PdZn5 (space group Cmmm), (010) facet, 5.8 Å film by AM05 (remark: doubtful) => density of states within about 0.2 eV of the Fermi energy 0.383 states/eV per atom
Pd4Si, thin (101)-oriented layer, about 9 Å thick, with Pt for the outermost Pd by DFT (PBEsol) => density of states within about 0.2 eV of the Fermi energy 0.478 states/eV per atom
CaCoNiSi2 (space group I-4m2), (100) facet, 3.9 Å film by hybrid DFT (HSE06) (remark: doubtful) => density of states within about 0.2 eV of the Fermi energy 0.443 states/eV per atom
HfGe2 (space group P6222) by HSEsol => density of states within about 0.2 eV of the Fermi energy 0.302 states/eV per atom
Ni8N (space group Fm-3m) by optPBE-vdW => density of states within about 0.2 eV of the Fermi energy 1.379 states/eV per atom, spin polarization P close to the Fermi level -39.61 %, largest on-site spin moment 0.590 μ_B
MnFe2Ni2 (space group R-3m), (0001) facet, 12.0 Å film by DFT (LDA) => density of states within about 0.2 eV of the Fermi energy 1.335 states/eV per atom, spin polarization P close to the Fermi level -27.05 %, largest on-site spin moment 3.071 μ_B
Cu2HfP2 (space group P-3m1), (10-11) facet, 8.6 Å film by MS-PBEl => density of states within about 0.2 eV of the Fermi energy 0.400 states/eV per atom
Au5Zn2Al2 (space group C2/m), (001) facet, 10.4 Å film by DFT (r2SCAN) => density of states within about 0.2 eV of the Fermi energy 0.240 states/eV per atom
PuIn (space group P4/mmm), (110) facet, 6.6 Å film by DFT (r2SCAN) => density of states within about 0.2 eV of the Fermi energy 1.534 states/eV per atom, spin polarization P close to the Fermi level 73.72 %, largest on-site spin moment 5.415 μ_B
CaFeNiAs2 (space group I-4m2), (100) facet, 4.0 Å film by PBEsol+SOC (remark: not the ground state) => density of states within about 0.2 eV of the Fermi energy 0.624 states/eV per atom, largest on-site spin moment 2.330 μ_B, maximum absolute site-resolved orbital moment m_orb 0.039 μ_B
ScPt2Si (space group Cmcm), (110) facet, 6.9 Å film by mBEEF => density of states within about 0.2 eV of the Fermi energy 0.529 states/eV per atom
BaAl2Sn2 (space group I4/mmm), (100) facet, 4.7 Å film by DFT (PBEsol) (remark: doubtful) => density of states within about 0.2 eV of the Fermi energy 0.456 states/eV per atom
AgIn5 (space group P4/mmm), (110) facet, 4.6 Å film by rMS-RPBEl => density of states within about 0.2 eV of the Fermi energy 0.553 states/eV per atom
Au8Ag, thin (110)-oriented layer, about 12 Å thick ({100} on the underlying cubic axes) by mBEEF => density of states within about 0.2 eV of the Fermi energy 0.305 states/eV per atom
TaWO4 (space group Cm) by r2SCAN+D3(BJ) => density of states within about 0.2 eV of the Fermi energy 0.330 states/eV per atom
Al12Si (space group Im-3), (001) facet, 11.4 Å film by rev-vdW-DF2 => density of states within about 0.2 eV of the Fermi energy 0.409 states/eV per atom
MoFe4 (space group I4/mmm), (101) facet, 8.4 Å film by DFT (PBEsol) => density of states within about 0.2 eV of the Fermi energy 1.067 states/eV per atom, spin polarization P close to the Fermi level -18.90 %, largest on-site spin moment 2.786 μ_B
Ca4PtAu (space group P4/mmm), (101) facet, 12.1 Å film by vdW-DF-C09 => density of states within about 0.2 eV of the Fermi energy 0.358 states/eV per atom
SrMg2PtIn (space group I4mm), (100) facet, 8.7 Å film by r2SCAN+SOC => density of states within about 0.2 eV of the Fermi energy 0.569 states/eV per atom
HfCoAl (space group P-62m) by SCAN+rVV10 => density of states within about 0.2 eV of the Fermi energy 0.694 states/eV per atom
Zr4AuAs (space group P4/mcc), (101) facet, 8.4 Å film by DFT (PBEsol) => density of states within about 0.2 eV of the Fermi energy 1.051 states/eV per atom
MgLa3Y2 (space group P4/mmm) by DFT (PBEsol) => density of states within about 0.2 eV of the Fermi energy 1.409 states/eV per atom, VRH shear modulus G 16.12 GPa, Young's modulus E in the Hill approximation 41.72 GPa, elastic stiffness constant C11 57.32 GPa, elastic stiffness constant C12 10.15 GPa, elastic stiffness constant C13 32.21 GPa
RuCrP2 (space group Pmc2_1) by vdW-DF3-opt1 => density of states within about 0.2 eV of the Fermi energy 0.778 states/eV per atom
VCrRuGa (space group F-43m), (110) facet, 8.4 Å film by DFT (PBEsol) (remark: doubtful) => density of states within about 0.2 eV of the Fermi energy 0.735 states/eV per atom, spin polarization P close to the Fermi level -6.46 %, largest on-site spin moment 2.879 μ_B